First-principles data

| crystal | space group | case | theory | remark | result |
|---|---|---|---|---|---|
| PbCo2F6 | P-31m | neutral Co interstitial, 27-atom cell, from the pure elements | r²SCAN | doubtful: two programs disagree under PBEsol | formation energy 2.9 eV |
| MgCrP2O7 | C2 | - | GAM | doubtful | calculated largest eigenvalue gap in the neighborhood of the Fermi level 1.964 eV |
| Rh5Ge3 | Pbam | (100) slab, 8.1 Å thin film | r²SCAN+D3(BJ)-ATM | - | work function 4.5 eV |
| TiMo6Al | C2/m | neutral Mo vacancy (next to 1 Al, 10 Mo and 3 Ti), 24-atom cell, from the pure elements | HSE06 | doubtful: it includes the strain energy of another functional's geometry | formation energy 4.0 eV |
| NaFeP | P4/nmm | (101) slab, 6.5 Å thin film | GGA-PBEsol | - | magnetic moment per atom 0.3 μ_B/atom |
| VTc | Pm-3m | - | MACE-MPA-0 (machine-learned potential) | - | E_form -0.4 eV atom⁻¹ |
| Fe3Si | Fm-3m | substitutional Pt on the Si site, sublattice concentration 1/8 | r²SCAN+rVV10 | - | density of states N(E) averaged over approximately EF ± 0.4 eV 0.735 states/eV per atom; spin polarization near the Fermi level -45.77 %; net magnetic moment of the simulation cell (spin only) 56.02 μB; highest spin moment of any atom 2.690 μB |
| CrPt6Sb | P4/mmm | - | MS-PBEl | - | density of states N(E) averaged over approximately EF ± 0.4 eV 0.853 states/eV per atom; spin polarization near the Fermi level 44.40 %; highest spin moment of any atom 3.242 μB |